Ir(EtCp)(cod) adsorbed on Ir(100) (cod: 1,5-cyclooctadiene) was studied in r2SCAN+rVV10//rev-vdW-DF2 (remark: the same calculation in rev-vdW-DF2 missed its lab check on binding energies), where its harmonic-oscillator adsorption free energy at 10 Pa, 200 °C equals -0.84 eV, its harmonic-oscillator adsorption free energy at 10 Pa, 300 °C equals -0.55 eV and its harmonic-oscillator adsorption free energy at 10 Pa, 400 °C equals -0.26 eV. Within optB88-vdW//rev-vdW-DF2, Al(dmap)I2 adsorbed on Al-terminated Ni2Al3(10-11) (dmap: 1-dimethylamino-2-propoxide) (remark: the same calculation in rev-vdW-DF2 missed its lab check on binding energies; some starts fell apart, so it may be short-lived) is found to have a harmonic-oscillator adsorption free energy at 10 Pa, 200 °C of -0.73 eV, a harmonic-oscillator adsorption free energy at 10 Pa, 300 °C of -0.44 eV and a harmonic-oscillator adsorption free energy at 10 Pa, 400 °C of -0.15 eV. Within optB88-vdW//rev-vdW-DF2, adsorbed CH3 on Al-terminated NiAl(100) (remark: the same calculation in rev-vdW-DF2 missed its lab check on binding energies) is found to have a harmonic-oscillator adsorption free energy at 10 Pa, 200 °C of -1.56 eV, a harmonic-oscillator adsorption free energy at 10 Pa, 300 °C of -1.33 eV and a harmonic-oscillator adsorption free energy at 10 Pa, 400 °C of -1.11 eV. Rh(100) with adsorbed AlF3 was studied in optB88-vdW//rev-vdW-DF2 (remark: the same calculation in rev-vdW-DF2 missed its lab check on binding energies), where its harmonic-oscillator adsorption free energy at 10 Pa, 200 °C equals -0.23 eV, its harmonic-oscillator adsorption free energy at 10 Pa, 300 °C equals 0.00 eV and its harmonic-oscillator adsorption free energy at 10 Pa, 400 °C equals 0.23 eV.